First-principles data

formula & symmetry & case & functional & remark & result \\
\hline
bare Mo(110) & - & band of the twist of CH2 bonded to C and three Mo (mixed with the antisymmetric deformation of CH3 bonded to C; rock of CH3 bonded to C; one mode per cell) at the reacting site after the step ZnEt2 → ZnEt* + Et*, 1.1 nm² cell & r²SCAN+rVV10 & such values missed their lab check in r2SCAN+rVV10; the product may have lower forms & harmonic wavenumber 1167 cm-1; harmonic wavenumber with D in place of H 896 cm-1 \\
interstitial O near the interface of HfO2 on GaN(0001) & - & 0.5 Å into the GaN from interface 1, the Ga face, (0001), of GaN against HfO2, bonded to 4 Ga at charge +1, bonded to 1 Ga + 1 Hf + 1 N at charge 0 & HSE & one site in one model; shallow levels aren't counted; includes a wider rearrangement of the stack; the defect moves or rebonds away from this site; its depth differs with its charge & stable charge with the Fermi level at the VBM of GaN 1 e; stable charge with the Fermi level at the CBM of GaN 0.00 e \\
N_O accompanied by added H near the interface of an a-SiO2 layer on a-InGaZnO4 (model #2) & - & 1.5 Å into the amorphous InGaZnO4 from interface 1 & HSE & one site in one model; the defect moves or rebonds away from this site; an unsure charge correction; the passivant doesn't stay bonded at the defect; a nearby site is lower; a lower state of another sort isn't counted; includes a wider rearrangement of the stack; its depth differs with its charge; not checked against measurements & binding energy (positive if bound) relative to a free H atom (charge +4 before and after) 2.83 eV \\
the aqueous cleavage of the Si-N bond of Si(NH2)2(OH)-NH2 (a cluster model of silicon nitride) by water (helped by NH3) & - & 3 further explicit waters, etchant at 1 mol/L, direct path with no adduct & B3LYP-D4/C-PCM & this method missed its lab check; ωB97M-V's Si-N barriers are far below those from measured etch rates & Gibbs energy rise at 25 °C (between the two points that set ωB97M-V's barrier) 57.4 kJ/mol \\
gaseous Ir(N2) & - & name: (dinitrogen)iridium & binary-encounter-Bethe (BEB) theory on G0W0 levels//ωB97X-D3(BJ) & not checked against measurements & total electron-impact ionization cross section at 50 eV 10.9 Å²; total electron-impact ionization cross section at 70 eV 11.3 Å²; total electron-impact ionization cross section at 100 eV 10.9 Å²; total electron-impact ionization cross section at 200 eV 8.74 Å²; total electron-impact ionization cross section at 500 eV 5.20 Å²; total electron-impact ionization cross section at 1000 eV 3.17 Å² \\
amorphous SiO2 (4.1 F nm⁻²) & - & ligand transfer F* + GaCl3 → Cl* + GaFCl2, which hands Cl to a top Si atom (originally bonded to 3 O and 1 F), 1.45 nm² cell & RPBE//r²SCAN+rVV10 & r2SCAN+rVV10 missed its lab check on barriers; one patch of a glass that a learned potential made; the surface is metastable, as it has a lower form & activation barrier (from the adsorbed state) 1.15 eV; transition-state energy (relative to the separated reactants) 1.37 eV; reverse barrier (from the adsorbed products) -0.16 eV; overall barrier (largest rise from any state to a later one, desorption included) 1.53 eV \\
polar orthorhombic (Pca21) ZrO2 with Be on 3.12% of the cation sites and compensating vacancies on 1.56% of the O sites & - & (001) film at +2% biaxial strain, one quasi-random Zr31BeO63 cell, uniform polarization reversal with oxygen crossing the cation planes, through Pbcm & r²SCAN+rVV10 & not checked against measurements & switching barrier 142.5 meV per formula unit; energy of the reversed state relative to the start, with the dopants left in place 16.9 meV per formula unit; spontaneous polarization (half the charge switched along c) 73.7 μC/cm² \\
the reaction SiH2I2* → SiHI2* + H* on Si-terminated IrSi(011) (axes b < a < c) precovered with 8.9 Cl per nm² & - & 1.57 nm² cell & optB88-vdW//rev-vdW-DF2 & the same calculation in rev-vdW-DF2 missed its lab check on clean surfaces' barriers; it may split as it lands; only an estimate, as no saddle converged & activation barrier from the adsorbed reactant 1.09 eV \\
reaction EtCpH* → (EtCp)* + H* on Si-terminated NiSi2(111) precovered with 13.0 Si per nm² & - & 1.15 nm² cell, EtCpH: 1-ethylcyclopentadiene & RPBE//rev-vdW-DF2 & the surface itself rearranges; the barrier may be too high, as the path starts above the reactants' lowest state & activation barrier from the adsorbed reactant 1.21 eV \\
transition state for diffusion of P into the Si-terminated C54-TiSi2(111) surface & - & axes a < b < c, 1.5 P atoms/nm², between its most stable site up to 2.15 Å deep and that 2.15 to 4.3 Å deep & rev-vdW-DF2 & the clean surface is partly reconstructed; the saddle leads to a state with a displaced host atom & largest displacement of a host atom 0.83 Å; strain energy of the host lattice 3.40 eV \\
Zn_6 on O-terminated TiN(111), O filling every site of the next N layer & - & unreacted with the surface & RPBE & the same calculation in r2SCAN+rVV10 missed its lab check; a larger cell may hold a lower, longer shape; an idealized termination & energy of the heaped or upright form less the flat-lying form 0.67 eV \\
magnesia & Fm-3m & Ga-vacancy pair (Ga_Mg–V_Mg), charge +2, spin 3/2, about C2v symmetry, nucleus: Mg with 6 O at 2.03 to 2.20 Å, 4.78 Å from the atom with the most spin, mean of 2 alike & DD-PBE0 on HSE06 geometries & - & quadrupole coupling eQVzz/h of ²⁵Mg 3.91 MHz; net spin on the atom (in its Voronoi cell) 0.005 electrons \\
amorphous In-Zn mixed oxide with a molar In-to-Zn ratio of 5:1 & - & O atom (neighbours In at 2.11 Å (which has 4 O), In at 2.15 Å (6 O), In at 2.18 Å (5 O), In at 2.38 Å (6 O)), defect-free, quenched sample 1, 1 eV broadening, energy scale calibrated to ZnO's measured peak & r²SCAN with half a core hole & such values missed their lab check; a learned potential made the glass & onset of the O K-edge absorption (where the cross-section reaches 0.25 Mb) 531.78 eV; centroid of the O K-edge absorption (over 528 to 548 eV) 538.41 eV; peak energy of the O K-edge absorption (1st of 3 peaks) 534.0 eV; peak energy of the O K-edge absorption (2nd of 3 peaks) 536.5 eV; peak energy of the O K-edge absorption (3rd of 3 peaks) 547.3 eV \\
bare θ-TaN(0001), ending in Ta & - & Cl atom (in Cl2Mo; bonded to Mo, and to 3 Ta of the surface) of reacted MoCl5 (split into Cl2Mo (on Ta) and 3 × Cl (on Ta)), coverage 1.12 per nm² & r²SCAN+rVV10 & the surface is metastable, as it has a lower form; other products may be lower & bond length Cl-Mo 2.39 Å; shortest bond length Cl-Ta (to the surface) 2.50 Å; longest bond length Cl-Ta (to the surface) 2.64 Å; height above the adsorbate-free surface's top heavy atom 1.9 Å \\
surface reaction HCOOH(ads) → CHOH(ads) + O(ads) on Cp-covered Ir(111) (1.9 Cp nm⁻²) & - & 1.61 nm² cell & rev-vdW-DF2 & not checked against measurements; the layer has a lower arrangement that the search missed & reaction energy (each species adsorbed separately) 0.16 eV \\
amorphous mixed oxide of indium, gallium and zinc in the atomic proportions 1:3:6 & - & O atom (of a hydroxyl; neighbours Ga at 1.87 Å (which has 5 O), Zn at 2.05 Å (4 O); H at 1.022 Å; 1.02 Å from the defect) at interstitial H (charge +1; as a hydroxyl; nearest metals Ga at 2.4 Å, Ga at 2.5 Å, Zn at 2.6 Å, Zn at 2.7 Å and Ga at 2.9 Å) & HSE06 on r²SCAN geometries & such values missed their lab check; a learned potential made the glass & quadrupole coupling C_Q of ¹⁷O 5.15 MHz; field-gradient asymmetry η 0.42 \\
ZnTe & F-43m & Sn on Zn's site, net spin 0 μB at charge +2 and 1 μB at charge +1 & HSE & - & transition level above valence band (+2/+1) 0.73 eV; transition level below conduction band (+2/+1) 1.51 eV \\
α-aluminum oxide & - & Ru atom occupying an Al lattice site (Ru_Al), charge +2, spin 3/2, about C3 symmetry, nucleus: O with 3 Al at 1.91 to 2.08 Å and 1 Ru at 1.96 Å, 1.96 Å from the atom with the most spin, mean of 3 alike & HSE & - & principal ¹⁷O hyperfine value (smallest in size) -2.01 MHz; principal ¹⁷O hyperfine value (middle in size) 3.58 MHz; principal ¹⁷O hyperfine value (largest in size) -7.20 MHz; core-polarization part of the isotropic ¹⁷O hyperfine coupling 2.62 MHz \\
vanadium trialuminide & I4/mmm & D022 structure, in tension along [001], other stresses relaxed & r²SCAN & run without spin, though a magnetic state lies lower at the highest stress & volume change (at 15% tensile strain) 12.4 % \\
transfer of one hydrogen atom from adsorbed AlH(N(CH3)3) to the Al/Ru-terminated RuAl(110) surface (leaving adsorbed Al(N(CH3)3)) & - & - & r²SCAN+rVV10//rev-vdW-DF2 & the same calculation in rev-vdW-DF2 missed its lab check; the slab's lower magnetic state isn't used & activation barrier from the adsorbed reactant 0.05 eV \\
MoOCl4* dissociation into MoOCl3* and Cl* on the Si-terminated (112) surface of tetragonal MoSi2 with 7.3 preadsorbed H atoms per nm² & - & 1.24 nm² cell & rev-vdW-DF2 & this method missed its lab check on clean surfaces' barriers; the saddle has no imaginary mode on a rigid slab; the surface itself rearranges; the layer rearranges into a higher form than its reference, and a lower one may exist & energy of the transition state less that on the clean surface, both relative to the gas 0.69 eV \\
Sr/Hf co-doped zinc-blende AlN (16.7% Sr and 16.7% Hf, as fractions of cation sites) & - & stress-free, one quasi-random Al32Sr8Hf8N48 cell & r²SCAN+rVV10 & - & effective coordination number of Al 3.9; mean bond length of Al 1.915 Å; effective coordination number of Hf 4.0; mean bond length of Hf 2.060 Å; effective coordination number of Sr 4.0; mean bond length of Sr 2.419 Å \\
an O vacancy holding one H in amorphous In-Ga-Mg oxide (In:Ga:Mg = 1:1:1) & - & - & r²SCAN & a learned potential made the glass; not checked against measurements & standard deviation over sites of the reaction energy per H of filling the vacancy from H2 gas (charge 0 when empty and +1 when filled, Fermi level at the conduction band minimum) 0.45 eV; standard deviation over sites of the reaction energy per H of filling the vacancy from H2 gas (charge +2 when empty and +1 when filled, Fermi level at the conduction band minimum) 0.48 eV \\
(001)-oriented SnF4 surface & - & ligand transfer F* + Ga(CH3)3 → CH3* + GaF(CH3)2, which hands CH3 to a top Sn atom (originally bonded to 6 F), 1.65 nm² cell & transition-state theory on rev-vdW-DF2//r²SCAN+rVV10 & r2SCAN+rVV10 missed its lab check on barriers & log10 of the rate of crossing the barrier in s⁻¹ (from the gas at 1 Torr, per free site, 150 °C) -2.9; log10 of the rate of crossing the barrier in s⁻¹ (from the gas at 1 Torr, per free site, 250 °C) -2.5; log10 of the rate of crossing the barrier in s⁻¹ (from the gas at 1 Torr, per free site, 350 °C) -2.2 \\